According to rev-vdW-DF2//r2SCAN+rVV10, initially bare tetragonal SrTiO3(001), TiO2-ended, after adsorbing 0.8 HF per nm² (1.21 nm² cell) has a shift of the vacuum level from the unmodified surface (against the potential deep in the slab) of 0.37 eV.

According to hybrid DFT (HSE06), a defect pair of titanium substituting for zirconium and lanthanum substituting for zirconium in monoclinic zirconium oxide (charge -2, spin 1/2, about C1 symmetry, nucleus: Zr with 7 O at 2.06 to 2.23 Å, 3.27 Å from the atom with the most spin) (remark: not checked against measurements) has a quadrupole coupling eQVzz/h of ⁹¹Zr of -25.9 MHz and a field-gradient asymmetry η of 0.08.